Cl at the Σ5 (001) twist grain boundary in bcc Mo, interstitial, 1.01 solute atoms per nm²
functional: r²SCAN
nearest-neighbor Cl-Mo distance (shortest): 2.36 Å
q_Bader(Cl solute): -0.98 e
increase in normal expansion over the pure, solute-free grain boundary: 0.13 Å

Cu (copper) (space group Fm-3m, cubic), cobalt diffusion by exchange with a vacancy, substituting for Cu, as a complex with a vacant Cu site
functional: r²SCAN
Bader atomic charge of cobalt in the transition-state configuration: 0.22 e
Co magnetic moment at the saddle point: 1.87 Bohr magnetons
saddle-point relaxation volume: -1.4 Å3
closest Co-Cu contact in the saddle-point configuration: 2.49 Å